First-principles data

According to r2SCAN+SOC, a (100) slab of ZrPd<sub>2</sub>Cu in Pmmn, orthorhombic (4.6-Å-thick slab) (remark: doubtful: it includes the strain energy of another functional's geometry) has a γ<sub>surf</sub> of 1.57 J/m².

At the r2SCAN+D3(BJ) level, corundum-type vanadium sesquioxide shows an electronic density of states near the Fermi level (within about 0.2 eV) of 0.506 states/eV per atom, a degree of spin polarisation around E<sub>F</sub> of 100 % and a maximum site-projected spin moment of 1.660 Bohr magnetons. As measured, it has an ordered moment of 1.2 μB (for V).

At the r2SCAN meta-GGA level, a neutral H<sub>i</sub> center in CsRbIn<sub>2</sub>O<sub>2</sub> in Cm, monoclinic (36-atom supercell, elemental reference states) shows a formation enthalpy of 0.67 eV.

At the DFT (PBEsol) level, a neutral Va<sub>V</sub> center in VCo<sub>4</sub>Al<sub>5</sub> in P4/mmm, tetragonal (40-atom host supercell) shows an electronic density of states near the Fermi level (within about 0.4 eV) of 0.522 states/eV per atom.